- niobium vanadium oxide (NbVO4) in No. 35: r2SCAN+U mean V spin magnetic moment including the spin polarization it induces 2 Bohr magnetons
- lanthanum bismuth oxide (La3BiO7) in No. 63: r2SCAN meta-GGA bismuth 6p occupation number per atom 1.1, centre of gravity of the occupied Bi 6p states with respect to the top of the valence band -3.88 eV, oxygen 2p occupation number per atom 4.8, centre of gravity of the occupied O 2p states with respect to the top of the valence band -1.61 eV
- C7H6AgN5 in P21/c: r2SCAN+rVV10 average Bader charge of Ag 0.58 e, average Bader charge of C 0.20 e, average Bader charge of N -0.62 e, average Bader charge of H 0.19 e
- barium rhodium arsenide (Ba2Rh5As4) in No. 69: r2SCAN meta-GGA orbital-resolved DOS at E_F for Ba 5d (eV⁻¹ per Ba atom) 0.26, orbital-resolved DOS at E_F for Rh 4d (eV⁻¹ per Rh atom) 0.61, orbital-resolved DOS at E_F for As 4s (eV⁻¹ per As atom) 0.027, orbital-resolved DOS at E_F for As 4p (eV⁻¹ per As atom) 0.39
- Sr-Pd-In compound Sr4Pd3In in No. 25: r2SCAN meta-GGA ρλ figure of merit along the worst transport axis 60.3 ×10⁻¹⁶ Ω m²
- Na2RaCoV2O8 in No. 147: r2SCAN+U V_zz(Co) 9.43 ×10²¹ V/m², η_Q(Co) 0.22, magnitude of the Co quadrupole coupling constant 95.8 MHz, highest zero-field quadrupole resonance frequency of the Co nuclei 20.4 MHz, V_zz(V) -1.56 ×10²¹ V/m², η_Q(V) 0.04
- C8H10N14O4 in P-1: r2SCAN+rVV10 energy separation between the two highest valence bands 0.11 eV
- Y-Pd-Zn compound YPd3Zn9 in No. 12: r2SCAN meta-GGA orbital-resolved DOS at E_F for Y 4d (eV⁻¹ per Y atom) 1.27, orbital-resolved DOS at E_F for Pd 4d (eV⁻¹ per Pd atom) 0.19, orbital-resolved DOS at E_F for Zn 3d (eV⁻¹ per Zn atom) 0.008
- Ba2Pt6SiP in R-3m: r2SCAN meta-GGA V_zz(P) -0.34 ×10²¹ V/m², η_Q(P) 0.00
- scandium vanadium oxide (Sc6VO12) in No. 148: HSE06 hybrid DFT computed energy gap for one spin direction 3.34 eV
- Ta-Cr-Al compound Ta6Cr5Al in No. 71: r2SCAN meta-GGA bulk modulus under hydrostatic loading 206 GPa
- silver tin telluride (AgSnTe3) in No. 12: r2SCAN+rVV10 orbital-resolved DOS at E_F for Ag 4d (eV⁻¹ per Ag atom) 0.054, orbital-resolved DOS at E_F for Sn 5s (eV⁻¹ per Sn atom) 0.056, orbital-resolved DOS at E_F for Sn 5p (eV⁻¹ per Sn atom) 0.054, orbital-resolved DOS at E_F for Te 5s (eV⁻¹ per Te atom) 0.004, orbital-resolved DOS at E_F for Te 5p (eV⁻¹ per Te atom) 0.19
- scandium vanadium gallium carbide (Sc2VGaC) in No. 123: r2SCAN meta-GGA logarithmic volume derivative of the magnetic moment 1.65, bulk modulus under hydrostatic loading 117 GPa
- Zr-Pd-Sn compound ZrPd5Sn in No. 123: r2SCAN meta-GGA computed VBM–CBM gap 0.00 eV
- Ca-In-Bi compound Ca6In5Bi in No. 65: r2SCAN meta-GGA DOS at the Fermi level (SOC included) 0.34 per eV per atom
- La-Y-Ni compound La2YNi in No. 62: r2SCAN meta-GGA magnetic moment on the yttrium atom 0.03 Bohr magnetons
- niobium copper phosphide (NbCuP2) in No. 62: r2SCAN meta-GGA niobium 4d occupation number per atom 4.4, barycentre of the filled part of the Nb 4d band referenced to the Fermi energy -3.51 eV, copper 3d occupation number per atom 9.6, barycentre of the filled part of the Cu 3d band referenced to the Fermi energy -3.94 eV, phosphorus 3p occupation number per atom 3.6, barycentre of the filled part of the P 3p band referenced to the Fermi energy -4.31 eV
- La2In2Sn in C2/m, 119Sn Mössbauer spectrum: r2SCAN meta-GGA Sn isomer shift relative to CaSnO3 or SnO2 1.93 mm/s, nuclear quadrupole splitting of Sn 0.21 mm/s, V_zz(Sn) -2.53 ×10²¹ V/m², η_Q(Sn) 0.28
- C17H18O2 in No. 4: r2SCAN+rVV10 electron effective mass for density of states calculations 7.3 m_e, N_C (300 K) 4.9e+20 cm^-3, energy separation to the next conduction band 0.00 eV, DOS effective mass m*_DOS (holes) 20 m_e, effective density of states at the valence band edge at 300 K 2.2e+21 cm^-3, energy separation between the two highest valence bands 0.00 eV
- Ba-Au-Bi compound BaAuBi3 in No. 31: r2SCAN+rVV10 shortest Au–Bi bond length 2.82 Å, shortest Ba–Bi bond length 3.46 Å
- Ca-Au-Ga compound Ca8AuGa2 in No. 12: r2SCAN meta-GGA shortest Ca–Ga bond length 3.04 Å, shortest Ca–Au bond length 3.14 Å
- titanium platinum telluride (Ti6PtTe2) in No. 189: r2SCAN meta-GGA cell volume per atom 18.1 Å^3/atom
- calcium titanium nitride (CaTiN2) in No. 129: r2SCAN meta-GGA average Bader charge of Ca 1.50 e, average Bader charge of Ti 1.98 e, average Bader charge of N -1.74 e
- Sc-Cu-Au compound ScCuAu2 in No. 59: r2SCAN meta-GGA V_zz(Sc) -0.40 ×10²¹ V/m², η_Q(Sc) 0.83, magnitude of the Sc quadrupole coupling constant 2.14 MHz, highest zero-field quadrupole resonance frequency of the Sc nuclei 0.424 MHz, V_zz(Cu) 1.59 ×10²¹ V/m², η_Q(Cu) 0.68
- Nb6WMn in I4/mmm: r2SCAN meta-GGA cell volume per atom 17.1 Å^3/atom
- Ni8B2As in No. 12: r2SCAN meta-GGA shortest Ni–B bond length 2.04 Å, shortest Ni–As bond length 2.31 Å
- vanadium tungsten carbide (VWC) in No. 156: r2SCAN meta-GGA average Bader volume of V 9.4 Å^3, average Bader volume of W 15.7 Å^3, average Bader volume of C 9.7 Å^3
- Ir-Pd-Sn compound IrPdSn2 in No. 26: r2SCAN meta-GGA DOS at the Fermi level (SOC included) 0.26 per eV per atom
- KCrO3(IO3) in P21/c: HSE06 hybrid DFT computed VBM–CBM gap 4.14 eV
- rubidium titanium niobium oxide (RbTiNbO5) in No. 62: r2SCAN shifted to the HSE06 gap RI at 589 nm (along a) 2.13, RI at 589 nm (along b) 2.03, index of refraction along c at a wavelength of 589 nm 2.04
- C12H8P8 in No. 2: r2SCAN+rVV10 m_h at 8° to [100] 1.7 m_e, m_h at 7° to the (001) plane normal 3.9 m_e, hole effective mass at 5° from the normal to the ac plane 10 m_e
- BaPtP in P21/c: r2SCAN+rVV10 imaginary part of the interband dielectric function at 3 eV 8.8, imaginary part of the interband dielectric function at 5 eV 6.7